We ran r2SCAN ΔSCF on r2SCAN+rVV10 geometries on a surface Pt atom (bonded to H and 9 Pt, and to Si of the adsorbate; 0.2 Å above the adsorbate-free surface's top heavy atom; one of 2 alike) beside reacted SiH2Cl2 (split into Cl2Si (on Pt) and 2 × H (on Pt)) on pristine Pt(111) (at a coverage of 0.94/nm²) (remark: its lab check passed, but had no case like this; other products may be lower) and found that its core-level Pt 4f7/2 binding energy (from the Fermi level, calibrated to one measured line) is 71.72 eV, its core-level Pt 4f7/2 binding-energy shift (relative to the substrate's own line) is 0.66 eV, its initial-state part of the Pt 4f7/2 shift (relative to the substrate's own line) is 0.12 eV and its final-state (screening) part of the Pt 4f7/2 shift (relative to the substrate's own line) is 0.54 eV.